Calculated properties

crystal; symmetry; system; method; remark; result
InAlP₂; P4̄m2; arsenic-on-indium substitution (AsIn); DD-RSH-CAM; -; emission linewidth at 300 K for hole capture by the 0 charge state 0.27 eV
MgZnSe₂; P4̄m2; arsenic-on-zinc substitution (AsZn), atomically ordered alloy; hybrid DFT (HSE06); -; emission linewidth at 300 K for hole capture by the 0 charge state 0.55 eV
MgZnO₂; Pmc2₁; carbon-on-oxygen substitution (CO), chemically ordered alloy, host site 2a with 2 Mg/2 Zn coordination, d_avg = 1.98 Å; DD-RSH-CAM; a charge may not be stable; emission linewidth at 300 K for hole capture by the +3 charge state 0.72 eV
YAG (Y₃Al₅O₁₂); Ia3̄d; cobalt-on-yttrium substitution (CoY); DD-RSH-CAM; this method missed its lab check on levels; emission FWHM at 300 K for electron capture in charge state 0 0.77 eV
InAl7N8; Cm; Sr on In's site, an ordered alloy; hybrid DFT (HSE06); not checked against measurements; emission FWHM at 300 K for electron capture in charge state 0 0.61 eV